formula, case, theory, remark, change in work function on coating [eV]
clean Cu(110) single-crystal surface, "ordered monolayer of the phosphonic acid C8H19O3P (R-PO(OH)2 → RPO3H* + ½ H2, R = octyl), molecules packed at 3.19 per nm², 2 to a cell", r2SCAN+rVV10 on rev-vdW-DF2 geometries, this kind of calculation missed its lab check; such changes were mostly too negative; a thicker slab binds a little more weakly, -1.12